DFT results

1. AgGe₂Hf (space group P4/nmm), (100) face, 3.8 Å thick film: r²SCAN density of states within about 0.2 eV of the Fermi level 0.542 states/eV per atom
2. B₂CNi₂Yb (space group I4/mmm), (100) face, 6.9 Å thick film: MS0 work function 3.9 eV
3. Al₂CaSe₄ (space group I422), (100) face, 11.2 Å thick film: GGA-PBEsol ionization potential 6.1 eV
4. Fe₈Sn (space group I4/mmm), (001) face, 3.6 Å thick film: r²SCAN work function 4.7 eV
5. CoV₅ (space group Cmmm), neutral missing vanadium atom (next to 4 Co and 4 V), 36-site supercell, μ_Co at the Co-rich limit: r2SCAN+rVV10 defect formation energy 2.8 eV
6. Hf₂S₅TaTe (space group P3m1), P dopant on a S site (site 4 of 5), 1 out of 20: rVV10 substitution energy 2.4 eV
7. Ca₂Ni₃Si₄Zn (space group C222): r²SCAN density of states within about 0.4 eV of the Fermi level 0.422 states/eV per atom
8. AuCuNi₂ (space group I4̄m2): EAM (force field) lowest optical phonon at the zone centre (negative if imaginary) 135.0 cm⁻¹
9. BaO₃Sn₂ (space group C2/c), (110) face, 15.0 Å thick film: HSE06 theoretical smallest direct gap 2.025 eV
10. WZn₃Zr₄ (space group P4/mmm), (110) face, 11.8 Å thick film: HSE06 theoretical band gap 0.0 eV
11. Ir₂PdSi₂ (space group P4/mbm): BLYP (remark: doubtful: it includes the strain energy of another functional's geometry) energy of formation -0.3 eV per atom
12. Zn2Ge2PAs3 (space group C2), In substituting for Ge, 1 in 8: HSE06 theoretical widest gap near the Fermi level 1.103 eV, theoretical gap between filled and empty levels 0.000 eV
13. AgAuScY (space group P4mm), (110) face, 9.7 Å thick film: r²SCAN density of states within about 0.2 eV of the Fermi level 0.842 states/eV per atom
14. Pd3As (space group P1), neutral As-on-Pd antisite (14-fold site), 32-atom cell, Pd-rich: PET-OMat-S (machine-learned potential) defect formation energy 2.6 eV
15. Co₄MoNb (space group P6̄m2): r²SCAN density of states within about 0.4 eV of the Fermi level 1.456 states/eV per atom
16. MoRu2Ni (space group P4/mmm), Al substituting for Ni, 1 in 8: GAM density of states within about 0.4 eV of the Fermi level 0.936 states/eV per atom